Computed values

S substituting for Se in CuSe2 (space group Pa-3) (6.25% S) was studied in DFT (PBE), where its lattice parameter a equals 6.153 Å, its ⟨dNN⟩ (dopant site, 4-fold coordination) equals 2.443 Å and its volume change per atom equals -1.088 %.

Within DFT (PBE), a film, in (10-10) orientation, of ZnTe (ca. 11 Å thick) is found to have a lattice parameter a of 4.360 Å, a length of lattice vector b of 7.176 Å, a mean nearest-neighbor separation of 2.624 Å and a thickness between the outermost atoms of 9.273 Å.

Within DFT (r2SCAN), a free-standing 2D crystal of NbS2 is found to have a lattice parameter a of 3.353 Å, a mean nearest-neighbor separation of 2.480 Å, a thickness between the outermost atoms of 3.100 Å and an average nearest-neighbor distance around Nb (CN = 6) of 2.480 Å.

Within PBE+D3(BJ), a Sb substitutional on S in PtSTe (space group P3m1) (16.7% Sb doping) is found to have a lattice parameter a of 3.867 Å, a c of 4.827 Å, a ⟨dNN⟩ (dopant site, 3-fold coordination) of 2.652 Å and a volume change per atom of 3.648 %.

Within DFT (PBEsol), a Cu substitutional on Co in Co2Mo (space group Fd-3m) (1 of 16 replaced) is found to have a lattice parameter a of 6.536 Å, a ⟨dNN⟩ (dopant site, 6-fold coordination) of 2.331 Å and a volume change per atom of 0.392 %.

InB3P2Sb2 (space group Pm) was studied in DFT (PBE), where its lattice parameter a equals 5.460 Å, its length of lattice vector b equals 3.347 Å, its c equals 8.382 Å, its ρ equals 5.183 g/cm^3, its mean nearest-neighbor separation equals 2.076 Å and its average In nearest-neighbor distance equals 2.411 Å.

Within DFT (PBE), SnHfSi2O8 (space group I-4m2) is found to have a lattice parameter a of 6.621 Å and a c of 6.055 Å.

A Si substitutional on As in ordered AlAs0.5Sb0.5 (space group Pmn2_1) (1 of 8 replaced) was studied in DFT (PBEsol), where its lattice parameter a equals 4.175 Å, its length of lattice vector b equals 8.388 Å, its c equals 5.923 Å, its ⟨dNN⟩ (dopant site, 4-fold coordination) equals 2.436 Å and its volume change per atom equals -0.059 %.

As substituting for Si in Ge5Si (space group I-4m2) (1 in 5) was studied in DFT (PBE), where its lattice parameter a equals 4.062 Å, its c equals 17.26 Å, its ⟨dNN⟩ (dopant site, 4-fold coordination) equals 2.553 Å and its volume change per atom equals 1.941 %.

ZnO (space group P3m1) was studied in DFT (LDA), where its lattice parameter a equals 3.198 Å and its c equals 5.167 Å.

Within DFT (PBEsol), ordered Ge1.5Si1.5N4 (space group C2) is found to have a lattice parameter a of 9.367 Å, a length of lattice vector b of 6.639 Å and a c of 6.577 Å.

Mo3ReS5Se3 (space group Pm) was studied in rev-vdW-DF2, where its lattice parameter a equals 5.561 Å, its length of lattice vector b equals 3.213 Å, its c equals 12.60 Å, its ρ equals 6.430 g/cm^3, its mean nearest-neighbor separation equals 2.434 Å and its cell angle beta (conventional cell) equals 90.13 degrees.